Compound; Space group; System; Theory; Remark; Mean distance to the nearest neighbour [Å]; Distance between the film's outermost nuclei [Å]; Shortest distance between two atoms [Å]
VMnAlB2 (010); Amm2; 7.3 Å thick; DFT-PBEsol; doubtful; 1.993; 5.922; 1.715